Within a learned potential, quasi-harmonic to first order, on a structure that the potential relaxed and DFT didn't, LuY2Tc in Pnma is found to have a coefficient of linear thermal expansion parallel to c at 300 K (machine learning force field) of -3.0 ppm/°C.

Within a learned potential, quasi-harmonic to first order, on a structure that the potential relaxed and DFT didn't, Rh$_6$MgCa$_4$Sb$_6$ in Im$\bar{3}$m is found to have a coefficient of linear thermal expansion parallel to c at 300 K (machine learning force field) of 11.3 ppm/°C.

Within a learned potential, quasi-harmonic to first order, on a structure that the potential relaxed and DFT didn't, SnPdY in F$\bar{4}$3m is found to have a coefficient of linear thermal expansion parallel to c at 300 K (machine learning force field) of 11.1 ppm/°C.

BaLa2PtO5 in P4/mbm was studied in a learned potential, quasi-harmonic to first order, on a structure that the potential relaxed and DFT didn't, where its coefficient of linear thermal expansion parallel to c at 300 K (machine learning force field) equals 6.0 ppm/°C.

Within PET-OMat, quasi-harmonic to first order, on a structure that the potential relaxed and DFT didn't, antiperovskite InLa$_3$O in Pm$\bar{3}$m is found to have a coefficient of linear thermal expansion parallel to c at 300 K (machine learning force field) of 11.3 ppm/°C.

ZrMg in Pm$\bar{3}$m was studied in PET-OMAD, quasi-harmonic to first order, on a structure that the potential relaxed and DFT didn't, where its coefficient of linear thermal expansion parallel to c at 300 K (machine learning force field) equals 13.9 ppm/°C.

Within a learned potential, quasi-harmonic to first order, on a structure that the potential relaxed and DFT didn't, Pt$_6$Na$_5$Ge$_6$ in Im$\bar{3}$m is found to have a coefficient of linear thermal expansion parallel to c at 300 K (machine learning force field) of 16.2 ppm/°C.

Within a learned potential, quasi-harmonic to first order, on a structure that the potential relaxed and DFT didn't, Bi$_3$BeZr$_5$ in P6$_3$/mcm is found to have a coefficient of linear thermal expansion parallel to c at 300 K (machine learning force field) of 10.8 ppm/°C.

Within PET-OMAD, quasi-harmonic to first order, on a structure that the potential relaxed and DFT didn't, Pd$_5$H$_4$ in I4/m is found to have a coefficient of linear thermal expansion parallel to c at 300 K (machine learning force field) of 11.8 ppm/°C.

TbOs2SiC in Cmcm was studied in PET-OMat, quasi-harmonic to first order, on a structure that the potential relaxed and DFT didn't, where its coefficient of linear thermal expansion parallel to c at 300 K (machine learning force field) equals 10.3 ppm/°C.

Within a learned potential, quasi-harmonic to first order, on a structure that the potential relaxed and DFT didn't, Ga$_3$W$_2$Hf$_3$H in P6$_3$/mcm is found to have a coefficient of linear thermal expansion parallel to c at 300 K (machine learning force field) of 10.4 ppm/°C.

Ir4Zn3Ge in Im-3m was studied in a learned potential, quasi-harmonic to first order, on a structure that the potential relaxed and DFT didn't, where its coefficient of linear thermal expansion parallel to c at 300 K (machine learning force field) equals 9.5 ppm/°C.

Within a learned potential, quasi-harmonic to first order, on a structure that the potential relaxed and DFT didn't, LaB$_2$C$_2$ in P4/mbm is found to have a coefficient of linear thermal expansion parallel to c at 300 K (machine learning force field) of 12.6 ppm/°C.

AlHf$_3$N in Cmcm was studied in PET-OMAD, quasi-harmonic to first order, on a structure that the potential relaxed and DFT didn't, where its coefficient of linear thermal expansion parallel to c at 300 K (machine learning force field) equals 10.5 ppm/°C.

Zr3Si2 in P4/mbm was studied in a learned potential, quasi-harmonic to first order, on a structure that the potential relaxed and DFT didn't, where its coefficient of linear thermal expansion parallel to c at 300 K (machine learning force field) equals 8.5 ppm/°C.

Ni$_6$Co$_6$CaB$_6$ in R$\bar{3}$m was studied in a learned potential, quasi-harmonic to first order, on a structure that the potential relaxed and DFT didn't, where its coefficient of linear thermal expansion parallel to c at 300 K (machine learning force field) equals 5.9 ppm/°C.

Rh5Zn2SiB2 in P4/mbm was studied in a learned potential, quasi-harmonic to first order, on a structure that the potential relaxed and DFT didn't, where its coefficient of linear thermal expansion parallel to c at 300 K (machine learning force field) equals 8.8 ppm/°C.

Within a learned potential, quasi-harmonic to first order, on a structure that the potential relaxed and DFT didn't, AlZn$_2$Ir$_5$B$_2$ in P4/mbm is found to have a coefficient of linear thermal expansion parallel to c at 300 K (machine learning force field) of 6.8 ppm/°C.

Within PET-MAD, quasi-harmonic to first order, on a structure that the potential relaxed and DFT didn't, W$_3$Nb in Fm$\bar{3}$m is found to have a coefficient of linear thermal expansion parallel to c at 300 K (machine learning force field) of 5.5 ppm/°C.

Within PET-OMat, quasi-harmonic to first order, on a structure that the potential relaxed and DFT didn't, MoAlErO$_6$ in P312 is found to have a coefficient of linear thermal expansion parallel to c at 300 K (machine learning force field) of 5.2 ppm/°C.

Within a learned potential, quasi-harmonic to first order, on a structure that the potential relaxed and DFT didn't, CaCN$_2$ in Pnnm is found to have a coefficient of linear thermal expansion parallel to c at 300 K (machine learning force field) of 13.2 ppm/°C.

Pb$_3$NiZr$_5$ in P6$_3$/mcm was studied in a learned potential, quasi-harmonic to first order, on a structure that the potential relaxed and DFT didn't, where its coefficient of linear thermal expansion parallel to c at 300 K (machine learning force field) equals 17.8 ppm/°C.

Within a learned potential, quasi-harmonic to first order, on a structure that the potential relaxed and DFT didn't, PdIr$_4$Mg$_2$SiB$_2$ in P4/mbm is found to have a coefficient of linear thermal expansion parallel to c at 300 K (machine learning force field) of 8.6 ppm/°C.

TiLa$_3$Sb$_5$ in P6$_3$/mcm was studied in a learned potential, quasi-harmonic to first order, on a structure that the potential relaxed and DFT didn't, where its coefficient of linear thermal expansion parallel to c at 300 K (machine learning force field) equals 15.3 ppm/°C.